Simulation summary

Compound, Symmetry, Case, Functional, Remark, EA [eV]
ScSbSe3, R3m, "isolated sheet, 1 layer", HSE06, doubtful, 4.94
MgCd2STe2, P3m1, "(11-20) surface, 6.6 Å film", HSE06, -, 3.49
Ga2S3, Cm, "(010) facet, 5.5 Å film", r2SCAN, -, 4.19
ZrSnS4, P2_1/m, "isolated sheet, 1 layer", rVV10, -, 5.49
ordered PtS0.5Te1.5, C2/m, "isolated sheet, 2 layers", r²SCAN-L, -, 4.58
ordered Al0.5Ga0.5N, P3m1, "(11-20) facet, 4.7 Å film", LDA, -, 4.15
BaZn2Sb2, P-3m1, "(11-20) facet, 9.1 Å film", rMS-RPBEl, -, 2.58
CaAl2Te4, -, "slab model of the (100) surface, about 12 Å thick (on the ordered crystal's own axes), with Se for the outermost Te", LDA, -, 4.03
ordered Cs0.8K0.2Au, P4/mmm, "(110) facet, 11.7 Å film", r2SCAN, -, 2.23
MgSO4, I-4, "(100) facet, 10.4 Å film", PBEsol, -, 3.29
BeZn4S3Te2, R3m, "(11-20) facet, 7.9 Å film", HSE06, -, 3.05
Fr2ScAgCl6, Fm-3m, "(110) facet, 11.0 Å film", PBEsol, -, 3.49
InScO3, R3m, "(11-20) surface, 6.8 Å film", HSE06, -, 3.21
Rb2MoO2S2, C2/c, "(001) surface, 12.7 Å film", MGGAC, -, 3.26
SrLa2S2F4, I4/mmm, "(100) facet, 8.0 Å film", HISS, -, 1.96
ordered Ga0.2Al0.8P0.4As0.6, I-4m2, "(100) facet, 7.9 Å film", r²SCAN+rVV10, -, 4.21
Sr2ScO3F, P4/nmm, "(100) facet, 10.1 Å film", PBEsol, -, 1.26
ScAsS, P4/nmm, "(100) facet, 7.3 Å film", LDA, -, 4.68
MgZn2SSe2, Imm2, "(100) facet, 9.9 Å film", HSE06, -, 3.28
ordered Cd0.8Hg0.2S0.6Te0.4, Cm, "(010) facet, 4.3 Å film", BLYP, -, 3.07
SiAsS, -, isolated sheet, HSE06, -, 3.54
ordered In0.25Ga0.75As0.25Sb0.75, R3m, "(11-20) facet, 6.5 Å film", PBEsol, -, 4.66
Li2BaGeO4, I-42m, "(100) facet, 8.1 Å film", r2SCAN, -, 2.67
Cs2PdTe2, Immm, "(100) surface, 4.1 Å film", r²SCAN+rVV10, -, 3.11